{"compound": "GeSi5", "space_group": "I-4m2, No. 119", "system": "at a pressure of 2 GPa", "method": "PET-OMAD-S (machine-learned potential)", "remark": "without LO-TO splitting", "highest optical phonon frequency at Γ [1/cm]": 505}
{"compound": "Li2NbO6P", "space_group": "R3, No. 146", "method": "PBEsol", "remark": "without LO-TO splitting", "highest optical phonon frequency at Γ [1/cm]": 790}
{"compound": "NbRu2Ti", "space_group": "Fm-3m, No. 225", "method": "LDA", "remark": "without LO-TO splitting", "highest optical phonon frequency at Γ [1/cm]": 217}
{"compound": "NdO2STi", "space_group": "P4/mmm, No. 123", "method": "MACE-MPA-0 (machine-learned potential)", "remark": "without LO-TO splitting", "highest optical phonon frequency at Γ [1/cm]": 367}
{"compound": "BiS3Sb", "space_group": "R3m, No. 160", "method": "PBEsol+D3", "remark": "without LO-TO splitting", "highest optical phonon frequency at Γ [1/cm]": 280}
{"compound": "AlAs3Ga2", "space_group": "Imm2, No. 44", "system": "biaxially strained by +2% in the (001) plane, cell otherwise fixed", "method": "PBEsol", "remark": "without LO-TO splitting", "highest optical phonon frequency at Γ [1/cm]": 338}
{"compound": "BaInO2I", "space_group": "Cmcm", "method": "PBEsol", "remark": "without LO-TO splitting", "highest optical phonon frequency at Γ [1/cm]": 538}
{"compound": "CdHgSSe", "space_group": "P3m1", "system": "+1.5% uniaxial strain along [11-20]", "method": "Stillinger-Weber (force field)", "remark": "without LO-TO splitting", "highest optical phonon frequency at Γ [1/cm]": 356}